Computed values

orthorhombic LiHS (space group No. 54), neutral S vacancy (site 2 of 2), 48-atom cell, from the pure elements | AM05 (remark: doubtful: it includes the strain energy of another functional's geometry) | formation energy E_f 2.25 eV
rhombohedral CdBe3SSe3 (space group No. 160), neutral Cd-on-S antisite defect, 32-atom cell, from the pure elements | MACE-MPA-0 (machine-learned potential) | formation energy E_f 3.75 eV
cubic MoCoSi (space group No. 216), neutral Si vacancy, 24-atom cell, from the pure elements | PBE | formation energy E_f 1.99 eV
rhombohedral GaBP2 (space group No. 160), neutral Cu interstitial defect, under +1% of biaxial strain in the (0001) plane ({111} on the underlying cubic axes), 28-atom cell, from the pure elements | PBE | formation energy E_f 2.08 eV
CoNi3Al4 (space group Im-3m), neutral Ni-on-Al antisite, 32-atom cell, from the pure elements | SevenNet-0 (machine-learned potential) | formation energy E_f 0.87 eV
trigonal Mo2SeTe3 (space group No. 156), neutral Se-on-Mo antisite defect (next to 3 Se and 3 Te), 24-atom cell, from the pure elements | r²SCAN+rVV10 (remark: doubtful: it includes the strain energy of another functional's geometry) | formation energy E_f 4.51 eV
Ge (space group P-3m1), neutral O interstitial, 36-atom cell, from the pure elements | PBEsol (remark: doubtful) | formation energy E_f -1.36 eV
monoclinic K3ClI2 (space group No. 12), neutral I vacancy, under +2.4% of biaxial strain in the (11-20) plane (on the ordered crystal's own axes), 24-atom cell, from the pure elements | r²SCAN (remark: doubtful: it includes the strain energy of another functional's geometry) | formation energy E_f 4.04 eV
tetragonal AgCuIn2S4 (space group No. 82), neutral In vacancy (site 1 of 2), 32-atom cell, from the pure elements | RPBE+D3 (remark: doubtful: it includes the strain energy of another functional's geometry) | formation energy E_f 3.57 eV
trigonal SnSi5C6 (space group No. 156), neutral C-on-Si antisite defect (site 3 of 5), 48-atom cell, from the pure elements | LDA (remark: doubtful: it includes the strain energy of another functional's geometry) | formation energy E_f 4.58 eV
tetragonal Ba3ZrHf2O9 (space group No. 123), neutral Ba vacancy (site 1 of 2), 30-atom cell, from the pure elements | MACE-MPA-0 (machine-learned potential) | formation energy E_f 8.03 eV
monoclinic Ge7Si3 (space group No. 8), neutral Ge vacancy (site 3 of 4), 30-atom cell, Ge-rich | PET-OMAD-S (machine-learned potential) | formation energy E_f 2.50 eV
tetragonal Fe4RhCo3 (space group No. 123), neutral Rh vacancy, 32-atom cell, from the pure elements | PBEsol | formation energy E_f 1.43 eV
orthorhombic GeSnO4 (space group No. 65), neutral Ge vacancy, 24-atom cell, from the pure elements | PBEsol | formation energy E_f 11.79 eV
trigonal Hg3SeTe2 (space group No. 156), neutral Hg-on-Te antisite defect (site 2 of 2), 24-atom cell, from the pure elements | LDA (remark: doubtful: it includes the strain energy of another functional's geometry) | formation energy E_f 1.45 eV
tetragonal Na3In (space group No. 139), neutral In vacancy, 32-atom cell, Na-rich | PET-OMat-S (machine-learned potential) | formation energy E_f 0.13 eV
A15 Nb3Sn (space group Pm-3n), neutral C interstitial, 32-atom cell, Sn-rich | PBE | formation energy E_f 0.93 eV
orthorhombic Sc5InN6 (space group No. 65), neutral Sc vacancy (site 3 of 3), 24-atom cell, from the pure elements | PBE | formation energy E_f 8.91 eV
CuPt-ordered InGaSb2 (space group R3m), neutral In vacancy, 28-atom cell, from the pure elements | PBE (remark: doubtful) | formation energy E_f 2.11 eV
hexagonal HfSiC2 (space group No. 186), neutral Si-on-C antisite defect (next to 1 Hf and 3 Si), 32-atom cell, from the pure elements | LAK (remark: doubtful: it includes the strain energy of another functional's geometry) | formation energy E_f 1.41 eV
Pt2AgZn (space group Pmmm), neutral H interstitial, under +1% of biaxial strain in the (100) plane ({100} on the underlying tetragonal axes), 32-atom cell, from the pure elements | r²SCAN+SOC (remark: doubtful: it includes the strain energy of another functional's geometry) | formation energy E_f 0.08 eV
trigonal ZrTe2 (space group No. 164), neutral Li interstitial defect, 27-atom cell, Te-rich | PBE+D3(BJ) | formation energy E_f -1.52 eV
monoclinic GaAl5P6 (space group No. 8), neutral Ga-on-Al antisite defect (site 1 of 5), 36-atom cell, from the pure elements | PET-OMat-S (machine-learned potential) | formation energy E_f 0.43 eV
fluorite-type CoSi2, neutral Si-on-Co antisite defect, 24-atom cell, Si-rich | MACE-MPA-0 (machine-learned potential) | formation energy E_f 1.46 eV
tetragonal HfZr2TiO8 (space group No. 82), neutral O vacancy (4-fold site), 24-atom cell, from the pure elements | TPSS (remark: doubtful: it includes the strain energy of another functional's geometry) | formation energy E_f 5.42 eV
spinel Hf3N4, neutral N vacancy, 28-atom cell, N-rich | PBE (remark: doubtful: it includes the strain energy of another functional's geometry) | formation energy E_f 3.92 eV
HfZrC2 (space group P4/mmm), neutral C vacancy (next to 2 Hf and 4 Zr), 32-atom cell, from the pure elements | PET-OMAD-S (machine-learned potential) | formation energy E_f 1.35 eV
cubic ZrN, neutral Zr vacancy, 32-atom cell, N-rich | PBE (remark: doubtful) | formation energy E_f -0.54 eV
rhombohedral MoW2N3 (space group No. 155), neutral Mo vacancy, 24-atom cell, from the pure elements | r²SCAN | formation energy E_f -2.02 eV
monoclinic In3Sb2As (space group No. 4), neutral Sb-on-As antisite defect, 24-atom cell, from the pure elements | PBE+rVV10L (remark: doubtful: it includes the strain energy of another functional's geometry) | formation energy E_f 0.21 eV
W4Ge3Si5 (space group Pm), neutral W vacancy (site 4 of 4), 24-atom cell, from the pure elements | PBEsol | formation energy E_f 2.32 eV
wurtzite GaP, neutral P self-interstitial, 36-atom cell, Ga-rich | MACE-MPA-0 (machine-learned potential) | formation energy E_f 3.42 eV